formula; symmetry; method; volume [Å³/atom]
CaSnS2; P4/mmm; r2SCAN meta-GGA; 23.9